When interstitial C near the interface between nitrided SiO2 and the (11-20) face of 4H-SiC (7.3 Å into the 4H-SiC from interface 2, bonded to 1 C + 2 Si at charge +2, bonded to 1 C + 3 Si at charge -2) is calculated with HSE06 (remark: one site in one model), the net spin moment (charge state +1) is 1 μB, the length of the C atom's shortest bond, to C (charge state +1) is 1.303 Å, the intrinsic atomic orbital (IAO) charge of the C atom (charge state +1) is -0.52 e and the largest Hirshfeld spin of one atom, on C (charge state +1) is 0.38 μB.

We ran HSE06 on Mg_Ga near the a-Al2O3/a-InGa3Zn2O8 interface (0.3 Å into the amorphous InGa3Zn2O8 from interface 1, at a site bonded to 4 O) (remark: one site in one model) and found that its net spin moment (charge state 0) is 1 μB, its length of the Mg atom's shortest bond, to O (charge state 0) is 1.970 Å, its intrinsic atomic orbital (IAO) charge of the Mg atom (charge state 0) is 1.67 e and its largest Hirshfeld spin of one atom, on O (charge state 0) is 0.86 μB.

When Re_In point defect in suspended monolayer InSe is calculated with HSE06 (remark: such sites, shapes and spins missed their lab check), the net spin moment (charge 0) is 4 μB, the distance from the Re atom to its nearest neighbour, Se (charge 0) is 2.47 Å, the Bader charge of the Re atom (charge 0) is 0.55 e, the net spin moment (charge -1) is 5 μB, the distance from the Re atom to its nearest neighbour, Se (charge -1) is 2.58 Å and the Bader charge of the Re atom (charge -1) is 0.47 e.

We ran rev-vdW-DF2 on r²SCAN+rVV10 geometries on one S atom on free-standing monolayer h-BN with a single B vacancy (at the transition state for passing through) and found that its net spin moment is 1 μB.

We ran HSE06 on interstitial F near the interface of amorphous Al2O3 on amorphous InGaZnO4 (0.2 Å into the amorphous Al2O3 from interface 1, bonded to 2 Al at charge +1, bonded to 3 Al at charge -1) (remark: one site in one model) and found that its net spin moment (charge state -1) is 0.00 μB, its length of the F atom's shortest bond, to Al (charge state -1) is 1.905 Å and its intrinsic atomic orbital (IAO) charge of the F atom (charge state -1) is -0.48 e.

When oxygen vacancy near the a-ZrO2/a-SiO2 interface (5.6 Å into the amorphous SiO2 from interface 2, at a site bonded to 2 Si) is calculated with HSE06 (remark: one site in one model), the net spin moment (charge state +1) is 1 μB, the shortest distance across the vacancy, Si-Si (charge state +1) is 3.81 Å and the largest Hirshfeld spin of one atom, on Si (charge state +1) is 0.66 μB.

We ran HSE06 on the O interstitial near the interfaces of a Hf0.5Zr0.5O2/SiO2/Si(001) gate stack (0.7 Å into the amorphous SiO2 from interface 2, the first interface of SiO2 with Hf0.5Zr0.5O2, bonded to 1 Hf + 2 Zr at charge 0, bonded to 1 Hf + 2 Si at charge -2) (remark: one site in one model; its depth differs with its charge) and found that its net spin moment (charge state -2) is 0.00 μB, its length of the O atom's shortest bond, to Si (charge state -2) is 1.690 Å and its intrinsic atomic orbital (IAO) charge of the O atom (charge state -2) is -0.89 e.

When a regular O atom (as a self-trapping site) near the interface of amorphous Al2O3 on amorphous InGaZn4O7 (3.0 Å into the amorphous Al2O3 from interface 1, at a site bonded to 2 Al) is calculated with HSE06 (remark: one site in one model), the net spin moment (charge state 0) is 0.00 μB.

We ran HSE06 on the nitrogen vacancy with added hydrogen near the interface between Si3N4 and (001) silicon (3.7 Å into the amorphous Si3N4 from interface 1) (remark: one site in one model) and found that its net spin moment (charge state 0) is 0.00 μB, its length of the H atom's shortest bond, to Si (charge state 0) is 1.460 Å and its intrinsic atomic orbital (IAO) charge of the H atom (charge state 0) is -0.20 e.

When one F atom on free-standing graphene with a divacancy whose 4 rim atoms each carry one H (at the transition state for passing through) is calculated with RPBE-D3(0) on r²SCAN+rVV10 geometries (remark: the highest hop lies on one face, not in the crossing), the net spin moment is 0.96 μB.

We ran HSE06 on Zn on Hf's site near the interface of amorphous HfO2 on amorphous InGa3Zn2O8 (0.9 Å into the amorphous HfO2 from interface 2, at a site bonded to 6 O) (remark: one site in one model) and found that its net spin moment (charge state -1) is 1 μB, its length of the Zn atom's shortest bond, to O (charge state -1) is 1.911 Å, its intrinsic atomic orbital (IAO) charge of the Zn atom (charge state -1) is 1.54 e and its largest Hirshfeld spin of one atom, on O (charge state -1) is 0.53 μB.

We ran HSE06 on O interstitial near the amorphous HfO2/amorphous In2O3 interface (2.5 Å into the amorphous HfO2 from interface 1, bonded to 2 Hf + 1 O at charge +2, bonded to 3 Hf at charge -2) (remark: one site in one model; the defect moves or rebonds away from this site; its depth differs with its charge) and found that its net spin moment (charge state -2) is 0.00 μB, its length of the O atom's shortest bond, to Hf (charge state -2) is 2.068 Å and its intrinsic atomic orbital (IAO) charge of the O atom (charge state -2) is -0.79 e.

When a Ge vacancy near the interface of GeO2 on Ge(001) (0.1 Å into the amorphous GeO2 from interface 2, at a site bonded to 1 Ge + 3 O) is calculated with HSE06 (remark: one site in one model), the net spin moment (charge state 0) is 0.00 μB and the shortest distance across the vacancy, O-Ge (charge state 0) is 1.78 Å.

When carbon on the oxygen site with added hydrogen near the interface of a-Al2O3 on a-In3GaZn2O8 (2.3 Å into the amorphous In3GaZn2O8 from interface 1) is calculated with HSE06 (remark: one site in one model), the net spin moment (charge state -1) is 0.00 μB.

When Zn_Hf near the a-HfO2/a-In3GaZn2O8 interface (1.7 Å into the amorphous HfO2 from interface 2, at a site bonded to 6 O) is calculated with HSE06 (remark: one site in one model), the net spin moment (charge state 0) is 0.00 μB, the length of the Zn atom's shortest bond, to O (charge state 0) is 1.942 Å and the intrinsic atomic orbital (IAO) charge of the Zn atom (charge state 0) is 1.54 e.

We ran r2SCAN on an additional gallium atom in an amorphous Si-rich SiN:H matrix with 13 atomic percent hydrogen (charge +1, mean over cells' lowest sites) (remark: the glass is a bond-switching model) and found that its net spin moment is 0.0 μB.